Computed values

| formula | case | method | remark | result |
|---|---|---|---|---|
| (NH$_{2}$ + H)/AlN(10$\bar{1}$0) at a coverage of one NH$_{2}$ on each surface Al and one H on each surface N | reaction N-H* + N-Al(NH2)2* → (N)2Al(NH2)* + NH3 (condensation; following N-H* + AlMe3 → N-AlMe2* + CH4 and then N-AlMe2* + NH3 → N-AlMe(NH2)* + CH4 and then N-AlMe(NH2)* + NH3 → N-Al(NH2)2* + CH4; the grafted Al is bonded to one N and one NH2 of the surface), periodic cell with a 0.93 nm² cross section | r²SCAN+rVV10 | charges from the smooth valence density | Bader charge of the reacting H atom at the transition state 0.48 e; Bader charge of the reacting Al atom at the transition state 2.42 e |
| hydroxylated anatase TiO$_{2}$(001) (4.7 terminal OH nm⁻²) | reaction O-H* + ZrCl4 → O-ZrCl3* + HCl (first ligand exchange), 1.28 nm² slab cell | r²SCAN+rVV10 | - | Bader charge of the reacting H atom at the transition state 0.57 e; Bader charge of the reacting Zr atom at the transition state 2.48 e; Bader charge of the reacting Cl atom at the transition state -0.64 e |
| hydroxylated monoclinic HfO$_{2}$($\bar{1}$11) with 2.3 terminal OH, 2.3 bridging OH and 2.3 H$_{2}$O per nm² | reaction O-H* + Zr(NMe2)4 → O-Zr(NMe2)3* + HNMe2 (first ligand exchange), 1.31 nm² slab cell | r²SCAN+rVV10 | other bonds change too | Bader charge of the reacting H atom at the transition state 0.58 e; Bader charge of the reacting Zr atom at the transition state 2.45 e; Bader charge of the reacting N atom at the transition state -1.24 e |
| β-Si$_{3}$N$_{4}$(0001) terminated with 6.0 NH$_{2}$ and 6.0 NH groups per nm² | reaction N-H* + Ta(NtBu)(NMe2)3 → N-Ta(NtBu)(NMe2)2* + HNMe2 (first ligand exchange), periodic cell with a 1.50 nm² cross section | r²SCAN+rVV10 | charges from the smooth valence density | Bader charge of the reacting H atom at the transition state 0.48 e; Bader charge of the reacting Ta atom at the transition state 2.49 e |